Calculated properties

RPBE//rev-vdW-DF2 run on cyclo[CH(O)CH2CH2CHCHCH] adsorbed on Rh(111) (remark: the same calculation in rev-vdW-DF2 missed its lab check) finished: reaction energy to form it from the gases H₂O, CH₄ and H₂ = 7.57 eV
r2SCAN+rVV10//rev-vdW-DF2 run on SiCl2OH adsorbed on Si-terminated hexagonal MoSi2(10-11) (remark: the same calculation in rev-vdW-DF2 missed its lab check) finished: formation energy relative to H₂O(g), SiH₄(g), HCl(g) and H₂(g) = -3.83 eV
DFT-r2SCAN run on one added water molecule (whole or as two hydroxyls) in amorphous InGaZnO4 (cooled at 270 K/ps), mean over sites beside voids, Fermi level at the conduction band minimum, against water vapour (remark: a learned potential made the glass; not checked against measurements, and a related check on crystals missed; without dispersion) finished: formation energy (charge 0, as two hydroxyls) = -1.62 eV, formation energy (charge 0, as a whole molecule) = -0.97 eV
optB88-vdW//rev-vdW-DF2 run on Mo(PhMe) adsorbed on Mo(110) (remark: the same calculation in rev-vdW-DF2 missed its lab check) finished: reaction energy of formation from solid molybdenum, gaseous CH₄ and gaseous H₂ = 5.51 eV
DD-PBE0 run on O-O dimer formed by self-trapped holes (peroxide, defect charge +2) in an amorphous oxide with cation ratio In:Ga:Zn = 4:2:3, on atoms within a few Å of an O site at the top of the valence band, originally bonded to Ga at 1.83 Å, Zn at 1.89 Å, Zn at 1.92 Å, Fermi level at the conduction band minimum, against the perfect film (remark: a learned potential made the glass; not checked against measurements, and a related check on crystals missed; one site in one model) finished: ΔE_f (charge +2) = 3.51 eV
optB88-vdW//rev-vdW-DF2 run on Al(N(CH3)2) adsorbed on Al/Ni-terminated NiAl(110) precovered with 7.5 Cl per nm², 0.94 nm² cell (remark: the same calculation in rev-vdW-DF2 missed its lab check on clean surfaces) finished: formation energy ΔE_f with respect to solid aluminum and gaseous CH₄, NH₃ and H₂ = -0.16 eV, adsorption energy difference from the bare surface (positive if weaker) = -0.66 eV
optB88-vdW//rev-vdW-DF2 run on Ni(CH3C(O)CHC(CH2)O) adsorbed on Ni(111) (remark: the same calculation in rev-vdW-DF2 missed its lab check) finished: formation energy ΔE_f with respect to solid nickel and gaseous CH₄, H₂O and H₂ = 5.07 eV
rev-vdW-DF2 run on adsorbed SiFI on Si–Ti-terminated C54-TiSi₂(131) (lattice constants ordered a < b < c) (remark: this method missed its lab check; some starts fell apart, so it may be short-lived) finished: formation energy relative to HF(g), SiH₄(g), HI(g) and H₂(g) = -3.78 eV
HISS run on F on O's site in amorphous In-Ga oxide (In:Ga = 3:1), at an O site originally bonded to Ga at 1.82 Å, In at 2.23 Å, In at 2.24 Å, Fermi level at the conduction band minimum, against ½F2 and ½O2 (remark: a learned potential made the glass; not checked against measurements; one site in one model) finished: ΔE_f (charge +1) = -0.80 eV, ΔE_f (charge -1) = 1.56 eV
DFT-HSE06 run on N on O's site in amorphous In-Ga-Zn oxide (In:Ga:Zn = 1:1:2), at an O site originally bonded to Ga at 1.88 Å, Zn at 2.02 Å, Zn at 2.07 Å, Zn at 2.08 Å, Fermi level at the conduction band minimum, against ½N2 and ½O2 (remark: a learned potential made the glass; not checked against measurements, and a related check on crystals missed; one site in one model; may include the glass's own relaxation; includes a lasting rearrangement of the glass) finished: ΔE_f (charge -1) = 3.07 eV
optB88-vdW//rev-vdW-DF2 run on CHC(CH)N adsorbed on the Si-terminated CoSi₂(111) surface precovered with 16.1 Si atoms/nm², 1.12 nm² cell (remark: the same calculation in rev-vdW-DF2 missed its lab check on clean surfaces) finished: reaction energy to form it from the gases CH₄, NH₃ and H₂ = 5.63 eV, adsorption energy difference from the bare surface (positive if weaker) = 1.23 eV
RPBE//rev-vdW-DF2 run on CH₂CH₂CH₂CH₂CH₂CH ring adsorbed on Ru(101̄5) (remark: the same calculation in rev-vdW-DF2 missed its lab check) finished: formation energy referenced to gas-phase CH₄ and H₂ = 5.49 eV